Computed values

We ran r²SCAN, from the optical spectrum on cubic BaSrPt (#216) and found that its conduction-electron plasma energy is 1.96 eV.

We ran r²SCAN, from the optical spectrum on tetragonal Zr4ON4 (#87) and found that its conduction-electron plasma energy is 4.59 eV.

When Pd2AlI (I4/mmm) is calculated with r²SCAN, from the optical spectrum, the conduction-electron plasma energy is 2.93 eV.

When tetragonal BaPt2Sb2 (#129) is calculated with r²SCAN+rVV10, from the optical spectrum, the conduction-electron plasma energy is 4.32 eV.

We ran r²SCAN, from the optical spectrum on tetragonal KCo2P2 (#139) (wavelength: 633, thickness: 10) and found that its conduction-electron plasma energy is 3.31 eV.

When tetragonal SrIn7 (#123) is calculated with r²SCAN, from the optical spectrum, the conduction-electron plasma energy is 6.37 eV.

When tetragonal Li2Hg2Zn (#83) is calculated with r²SCAN, from the optical spectrum, the conduction-electron plasma energy is 7.00 eV.

When tetragonal SrNi2Si2 (#139) is calculated with r²SCAN, from the optical spectrum, the conduction-electron plasma energy is 5.70 eV.